Crystal & Theory & Remark & Result \\
\hline
P63/m Si3N4(0001) on Fm-3m CoSi2(111) & r²SCAN+rVV10 & this method missed its lab check & film's through-thickness static dielectric constant κ 7.78 \\
I4/m Ti5Se4(110) on F-43m CdS(110) & r²SCAN+rVV10 & - & shortest distance across the interface 2.48 Å; potential step due to the interface dipole -0.87 eV \\
I4/mmm ZrH2(112) on P213 RuSi(100) & r²SCAN+rVV10 with HSE06 band edges & this method failed a lab check: a barrier's change between two metals on one substrate & n-type Schottky barrier height 0.43 eV; p-type Schottky barrier height 0.27 eV \\
diyttrium carbide (0001) on a CoPt(001) substrate & r²SCAN+rVV10 & - & interfacial work of separation 4.10 J m-2; shortest distance across the interface 2.70 Å; Φ(Y$_{2}$C) − Φ(CoPt) -1.32 eV \\
pentatitanium trisilicide (10$\bar{1}$0) on a Zr$_{3}$GeO$_{8}$(001) substrate & r²SCAN+rVV10 & - & shortest distance across the interface 1.91 Å; potential step due to the interface dipole -0.42 eV \\
junction between Ga$_{0.875}$In$_{0.125}$N and Ga$_{0.5625}$Al$_{0.4375}$N grown on GaN(0001) & HSE06 + spin-orbit coupling & this method failed a lab check: barrier for holes & barrier height for holes going from Ga0.875In0.125N to Ga0.5625Al0.4375N 0.415 eV \\
ZrCu5 on SiGe(110) & r²SCAN & - & interface energy per unit area 0.40 J m-2 \\
Fm-3m Ir(100) on P4/nmm SnO(001) & r²SCAN+rVV10 & this method failed a lab check: work of separation & interfacial work of separation 2.87 J m-2 \\